Calculated properties

With optB88-vdW, we obtain for IrZnIn2 (space group P6_3/mmc) a density of states within about 0.2 eV of the Fermi level of 0.232 states/eV per atom. With TPSS, we obtain for La2Ni4ZnGe3 (space group P-4m2) (on the lattice of La2Rh4ZnGe3) a density of states within about 0.2 eV of the Fermi level of 0.748 states/eV per atom. Calculations on L12 PtNi3 (space group Pm-3m) (+1% biaxial strain in the (110) plane) with MGGAC yield a density of states within about 0.2 eV of the Fermi level of 1.150 states/eV per atom, a mean Fermi velocity of 2.903 10⁵ m/s, a spin polarisation near the Fermi level of -73.25 % and a largest spin moment on one atom of 0.892 μB. Calculations on Ag4ZnCuAl2 (space group Cmmm) (on the lattice of Pd4ZnCuAl2) with vdW-DF-cx yield a density of states within about 0.2 eV of the Fermi level of 0.222 states/eV per atom. Calculations on YPt2Si2 (space group I4/mmm) with BEEF-vdW yield a density of states within about 0.2 eV of the Fermi level of 0.560 states/eV per atom. With SCAN, we obtain for Nb4InAlC2 (space group P-6m2) a density of states within about 0.2 eV of the Fermi level of 0.416 states/eV per atom. Calculations on Y2ZnIn (space group Amm2) with LDA yield a density of states within about 0.2 eV of the Fermi level of 1.076 states/eV per atom and a mean Fermi velocity of 2.636 10⁵ m/s. With GGA-PBEsol, we obtain for Ga3Al2N4P (space group R3m) (-1% biaxial strain in the (10-10) plane) a density of states within about 0.2 eV of the Fermi level of 0.067 states/eV per atom, an energy relative to the unstrained cell of 2.592 meV/atom and a mean in-plane stress, positive in tension of -3.344 GPa. With LDA, we obtain for VAu (space group Pmma) a density of states within about 0.2 eV of the Fermi level of 1.060 states/eV per atom and a mean Fermi velocity of 2.523 10⁵ m/s. With HSEsol, we obtain for NiAlGe (space group F-43m) (+0.8% uniaxial strain along [110]) a density of states within about 0.2 eV of the Fermi level of 0.266 states/eV per atom, a mean Fermi velocity of 11.27 10⁵ m/s, an energy relative to the unstrained cell of 0.221 meV/atom and a uniaxial stress, positive in tension of 1.043 GPa. Calculations on YSc2InN (space group P4/mmm) with BEEF-vdW yield a density of states within about 0.2 eV of the Fermi level of 0.508 states/eV per atom. With HSE, we obtain for LaCoZn (space group P-6m2) (remark: doubtful: a missing or small moment may come from starting with too little spin, or none) a density of states within about 0.2 eV of the Fermi level of 0.611 states/eV per atom and a mean Fermi velocity of 3.717 10⁵ m/s. Calculations on SrLaAl2Si2 (space group P-3m1) with LDA (VWN) yield a density of states within about 0.2 eV of the Fermi level of 0.428 states/eV per atom. Calculations on NbRuSi (space group P-6m2) (+3% biaxial strain in the (10-10) plane) with LDA (VWN) yield a density of states within about 0.2 eV of the Fermi level of 0.592 states/eV per atom and a mean Fermi velocity of 4.776 10⁵ m/s. Calculations on Ga3PSb2 (space group P3m1) with GAM yield a density of states within about 0.2 eV of the Fermi level of 0.054 states/eV per atom. Calculations on TiCu2Al (space group P4/mmm) with vdW-DF3-opt1 yield a density of states within about 0.2 eV of the Fermi level of 0.836 states/eV per atom and a mean Fermi velocity of 3.225 10⁵ m/s. Calculations on RuPd (space group P4/nmm) with HSEsol yield a density of states within about 0.2 eV of the Fermi level of 0.784 states/eV per atom and a mean Fermi velocity of 6.066 10⁵ m/s. With LDA (VWN), we obtain for titanium(IV) selenide (space group R3m) a density of states within about 0.2 eV of the Fermi level of 0.653 states/eV per atom and a mean Fermi velocity of 1.801 10⁵ m/s. With r²SCAN+SOC, we obtain for PtRh (space group P-6m2) a density of states within about 0.2 eV of the Fermi level of 1.842 states/eV per atom. Calculations on Au3AgZn4 (space group R-3m) (+1.12% shear strain between [0001] and [11-20]) with HSE yield a density of states within about 0.2 eV of the Fermi level of 0.216 states/eV per atom, an energy relative to the unstrained cell of 0.151 meV/atom and a shear stress of 0.301 GPa. With vdW-DF2, we obtain for VMo3 (space group Fm-3m) a density of states within about 0.2 eV of the Fermi level of 0.611 states/eV per atom and a mean Fermi velocity of 5.983 10⁵ m/s. Calculations on SrAuAs (space group P-6m2) (on the lattice of SrAuP) with HSE yield a density of states within about 0.2 eV of the Fermi level of 0.201 states/eV per atom and a mean Fermi velocity of 4.433 10⁵ m/s. With BEEF-vdW, we obtain for Hf2Mo2C3 (space group I4/mmm) a density of states within about 0.2 eV of the Fermi level of 0.499 states/eV per atom. Calculations on Mo4GaC2As (space group P-6m2) (on the lattice of V4GaC2As) with HSE yield a density of states within about 0.2 eV of the Fermi level of 0.465 states/eV per atom.